Computed values

We ran detailed balance with unit sticking on optB88-vdW//rev-vdW-DF2 on Hacac adsorbed on Al-terminated θ-CuAl2(001) (Hacac: acetylacetone (enol)) (remark: the same calculation in rev-vdW-DF2 missed its lab check on binding energies) and found that its log10 of the thermal desorption rate constant k_des in s⁻¹ at 200 °C is -3.2, its log10 of the thermal desorption rate constant k_des in s⁻¹ at 300 °C is 0.8 and its log10 of the thermal desorption rate constant k_des in s⁻¹ at 400 °C is 3.5.